Computed values

Co<sub>7</sub>PtPd<sub>6</sub> (P4/mmm), external pressure of 12 GPa; MACE-MPA-0 (machine-learned potential); volume: 12.7 Å³ per atom
Ti<sub>4</sub>Hf<sub>2</sub>C<sub>5</sub> (R-3m); PET-OMat-S (machine-learned potential); volume: 12.7 Å³ per atom